## amorphous In-Zn oxide (In:Zn = 1:1), O atom (bonded to 3 In and 1 Zn; 3.81 Å from the defect) at interstitial H (charge -1; as H on metal; nearest metals In at 1.9 Å, In at 2.0 Å, In at 2.6 Å, In at 3.2 Å and In at 3.5 Å)
r2SCAN results
remark: not checked against measurements; a learned potential made the glass; usually not the lowest form at this charge; without the cell's charged background, about 0.2 eV higher per unit of positive charge; with the core hole its sign may differ
initial-state O 1s binding-energy shift (relative to its element's mean in the defect-free film): 0.22 eV
initial-state O 1s binding-energy shift (relative to the same atom without the defect): -0.12 eV

## a-InZnO (In:Zn = 1:5), Zn atom (neighbours O at 1.97, 2.01 and 2.03 Å; H at 1.67 Å; nearest metal Zn at 2.67 Å; 1.67 Å from the defect) at an O vacancy holding one H (charge +1; as H on metal; the missing O was bonded to 4 Zn; nearest metals Zn at 1.9 Å, Zn at 2.0 Å, Zn at 2.2 Å, Zn at 2.3 Å and Zn at 2.7 Å)
r2SCAN ΔSCF results
remark: not checked against measurements; a learned potential made the glass; without the cell's charged background, about 0.2 eV higher per unit of positive charge
core-level Zn 2p binding-energy shift (relative to its element's mean in the defect-free film): 0.35 eV